Calculated properties

Formula & Case & Method & Remark & Lower limit of log10 of the uptake rate on Cu(111) over that on SiO2 (150 °C) & Lower limit of log10 of the uptake rate on Cu(111) over that on SiO2 (250 °C) & Lower limit of log10 of the uptake rate on Cu(111) over that on SiO2 (350 °C) & Upper limit of log10 of the uptake rate on Cu(111) over that on SiO2 (150 °C) & Upper limit of log10 of the uptake rate on Cu(111) over that on SiO2 (250 °C) & Upper limit of log10 of the uptake rate on Cu(111) over that on SiO2 (350 °C) \\
\hline
clean (111) surface of copper in comparison with amorphous SiO$_{2}$ bearing 4.1 OH per square nanometer & initial uptake of methoxo(methyl)bis(methylcyclopentadienyl)hafnium with no inhibitor, precursor at 10 Pa & transition-state theory on r2SCAN+rVV10 (no better than guessing on published processes) & this method missed its lab check on sticking probabilities; first steps on ideal surfaces, not a film's selectivity; one patch of a glass that a learned potential made; the limits are for a further step that takes 1 s or no time; the reference surface relaxed to a lower form; the slab has a lower form; this approach missed its lab check on selectivity; uptake on Cu(111) may be too high & -5.2 & -5.1 & -4.3 & 0.0 & -0.1 & 0.0 \\